DD-PBE0 on HSE06 geometries run on bixbyite In2O3 (space group Ia-3), molybdenum on the indium site, charge +2, spin 1/2, on the In site with 6 O at a mean 2.19 Å, about C2 symmetry, nucleus: Mo with 6 O at 1.87 to 2.19 Å, part of the defect and with the most spin (remark: transition-metal guests' couplings missed their lab check; the orbital term is left out, and may be large) finished: A_iso(⁹⁵Mo) = 93.8 MHz, anisotropic ⁹⁵Mo hyperfine constant b (A∥ = a + 2b) = 34.6 MHz
PBEsol on HSE06 geometries run on alpha-Al2O3 (space group R-3c), molybdenum interstitial, charge +1, spin 1/2, about Ci symmetry, nucleus: Mo with 6 O at 2.12 to 2.14 Å and 2 Al at 2.26 Å, part of the defect and with the most spin (remark: transition-metal guests' couplings missed their lab check; the orbital term is left out, and may be large) finished: A_iso(⁹⁵Mo) = 71.2 MHz, anisotropic ⁹⁵Mo hyperfine constant b (A∥ = a + 2b) = -24.0 MHz